Simulation summary

compound; system; method; result
gas-phase protolysis Ru(acac)2(CO)2 + H2O2 → Ru(acac)(OOH)(CO)2 + Hacac; Hacac: acetylacetone (enol), acac: acetylacetonate; ωB97M-V//ωB97X-D3(BJ); "quantum tunnelling correction factor at 100 °C from the Eckart model for the highest transition state 1; quantum tunnelling correction factor at 200 °C from the Eckart model for the highest transition state 1; quantum tunnelling correction factor at 300 °C from the Eckart model for the highest transition state 1; quantum tunnelling correction factor at 400 °C from the Eckart model for the highest transition state 1"
the gas-phase abstraction Pt(acac)2 + Cl → Pt(CH3C(O)CHC(CH2)O)(acac) + HCl; acac: acetylacetonate; ωB97M-V//ωB97X-D3(BJ); "quantum tunnelling correction factor at 100 °C from the Eckart model for the highest transition state 1; quantum tunnelling correction factor at 200 °C from the Eckart model for the highest transition state 1; quantum tunnelling correction factor at 300 °C from the Eckart model for the highest transition state 1; quantum tunnelling correction factor at 400 °C from the Eckart model for the highest transition state 1"
the gas-phase abstraction Cu(acac)2 + NH2 → Cu(CH3C(O)CHC(CH2)O)(acac) + NH3; acac: acetylacetonate; ωB97M-V//ωB97X-D3(BJ); "quantum tunnelling correction factor at 100 °C from the Eckart model for the highest transition state 9; quantum tunnelling correction factor at 200 °C from the Eckart model for the highest transition state 3.8; quantum tunnelling correction factor at 300 °C from the Eckart model for the highest transition state 2.5; quantum tunnelling correction factor at 400 °C from the Eckart model for the highest transition state 1.9"
the gas-phase ligand exchange SiF4 + AlI3 → SiF3I + AlFI2; -; ωB97M-V//ωB97X-D3(BJ); "quantum tunnelling correction factor at 100 °C from the Eckart model for the highest transition state 1; quantum tunnelling correction factor at 200 °C from the Eckart model for the highest transition state 1; quantum tunnelling correction factor at 300 °C from the Eckart model for the highest transition state 1; quantum tunnelling correction factor at 400 °C from the Eckart model for the highest transition state 1"
gas-phase oxidative addition Ir(EtCp)(CO) + CH4 → IrH(EtCp)(CH3)(CO); -; ωB97M-V//ωB97X-D3(BJ); "κ(Eckart, 100 °C) at the highest triplet-path TS 1.8; κ(Eckart, 200 °C) at the highest triplet-path TS 1.4; κ(Eckart, 300 °C) at the highest triplet-path TS 1.3; κ(Eckart, 400 °C) at the highest triplet-path TS 1.2"
the gas-phase protolysis WBr5 + N2H4 → W(NH2NH)Br4 + HBr; -; ωB97M-V//ωB97X-D3(BJ); "quantum tunnelling correction factor at 100 °C from the Eckart model for the highest transition state 1; quantum tunnelling correction factor at 200 °C from the Eckart model for the highest transition state 1; quantum tunnelling correction factor at 300 °C from the Eckart model for the highest transition state 1; quantum tunnelling correction factor at 400 °C from the Eckart model for the highest transition state 1"